First-principles data

Formula	Symmetry	Theory	Result
Ba2P	Fm-3m	r²SCAN+rVV10	calculated density 4.55 g cm⁻³; cohesive energy 3.71 eV per atom; Fermi-level density of states 0.816 per eV per atom
Be5TiN4	Pmma	r2SCAN	calculated density 3.45 g cm⁻³; energy above the lowest-energy combination of other phases 86 meV/atom; cohesive energy 5.51 eV per atom
Ag3Mg2AsO6	P6_3/mcm	r2SCAN	calculated density 6.24 g cm⁻³; energy above the lowest-energy combination of other phases -28 meV/atom; cohesive energy 4.21 eV per atom
SrMgC4	P4_2/nnm	r2SCAN	calculated density 2.09 g cm⁻³; energy above the lowest-energy combination of other phases 227 meV/atom; cohesive energy 5.52 eV per atom
FeNiAl2	Fm-3m	r2SCAN	calculated density 5.91 g cm⁻³; energy above the lowest-energy combination of other phases 37 meV/atom; cohesive energy 4.57 eV per atom; Fermi-level density of states 0.31 per eV per atom
Cu7GaAl6O14	R-3	r2SCAN	calculated density 5.32 g cm⁻³; energy above the lowest-energy combination of other phases 4 meV/atom; cohesive energy 5.44 eV per atom
Zr4SiN2	Cmcm	r2SCAN	calculated density 6.50 g cm⁻³; energy above the lowest-energy combination of other phases 67 meV/atom; cohesive energy 6.71 eV per atom; Fermi-level density of states 0.42 per eV per atom
hafnium pyroarsenate	P2_1	r2SCAN	calculated density 4.52 g cm⁻³; energy above the lowest-energy combination of other phases 9 meV/atom; cohesive energy 5.27 eV per atom
Zr10Te11	R3m	r2SCAN	calculated density 7.23 g cm⁻³; energy above the lowest-energy combination of other phases 32 meV/atom; cohesive energy 4.92 eV per atom; Fermi-level density of states 0.35 per eV per atom
RbSc4B6O2	R-3m	r²SCAN+rVV10	calculated density 4.08 g cm⁻³; energy above the lowest-energy combination of other phases 65 meV/atom; cohesive energy 6.22 eV per atom; Fermi-level density of states 0.19 per eV per atom
HgMn4In2Te4O24	P-1	r²SCAN+U	calculated density 6.05 g cm⁻³; energy above the lowest-energy combination of other phases 12 meV/atom
Mg7Hg7ZnTcSe8S8	Pm	r²SCAN+rVV10	calculated density 5.39 g cm⁻³; cohesive energy 3.05 eV per atom
Sr3Y2Mo3O6N6	Ia-3	r2SCAN	calculated density 4.94 g cm⁻³; energy above the lowest-energy combination of other phases 12 meV/atom; cohesive energy 5.87 eV per atom
CsCl-type RhIn	-	r²SCAN+rVV10	calculated density 11.12 g cm⁻³; energy above the lowest-energy combination of other phases -55 meV/atom; cohesive energy 4.77 eV per atom; Fermi-level density of states 0.63 per eV per atom
Y2Ni3Ga	R-3m	r2SCAN	calculated density 7.30 g cm⁻³; energy above the lowest-energy combination of other phases 59 meV/atom; cohesive energy 4.63 eV per atom; Fermi-level density of states 0.65 per eV per atom
Na4PtHf4N6	P2/m	r2SCAN	calculated density 8.02 g cm⁻³; energy above the lowest-energy combination of other phases 90 meV/atom; cohesive energy 5.56 eV per atom; Fermi-level density of states 0.05 per eV per atom